Simulation summary

ordered NiGe<sub>0.25</sub>Si<sub>0.75</sub> (space group No. 38); MACE-MPA-0 (machine-learned potential) (remark: doubtful: it relaxed to a cell whose proportions differ from the given one's by over 8%); volume: 12.0 A^3/atom
(11-20)-oriented layered LiMoO<sub>2</sub> surface (space group No. 166), 6.9 Å film; PBEsol; average nearest-neighbor distance ⟨d<sub>NN</sub>⟩: 2.010 angstrom; geometric slab thickness excluding atomic radii: 5.637 angstrom; minimum interatomic distance: 1.960 angstrom
ordered Si<sub>0.5</sub>Ge<sub>2.5</sub>N<sub>4</sub> (space group No. 6), point defect V<sub>N</sub><sup>0</sup> (site 1 of 8), 28-atom cell; r2SCAN; mean radial shift ⟨Δr⟩ of the defect's first neighbours (negative if inward): -0.089 angstrom; largest displacement of a host atom: 0.349 angstrom
manganese cobalt iridium germanide (Mn<sub>3</sub>Co<sub>2</sub>IrGe<sub>6</sub>) (space group No. 65); MACE-MPA-0 (machine-learned potential); volume: 15.0 A^3/atom
Au-Cu-Sn compound Au<sub>3</sub>Cu<sub>3</sub>Sn<sub>2</sub> (space group No. 38), point defect V<sub>Sn</sub><sup>0</sup> (site 2 of 2), 32-atom cell, from the pure elements; LDA (remark: doubtful); E<sub>form</sub>: 1.16 eV
niobium tungsten molybdenum sulfide (NbW<sub>2</sub>MoS<sub>8</sub>) (space group No. 25), point defect As<sub>S</sub> (next to 2 Mo and 1 W), 1 in 32; PBE+D3(BJ); substitution energy E<sub>sub</sub>: 2.00 eV
WSSe (space group P-6m2), Bi substituting for W (next to 6 S), 1 in 8; PBE+D3(BJ); substitution energy E<sub>sub</sub>: 5.26 eV
(001)-oriented rock-salt ZrN surface (space group No. 225), 11.4 Å film; PBEsol; vacuum work function: 2.42 eV; vs experiment: ZrN (Fm-3m): work function = 3.9 eV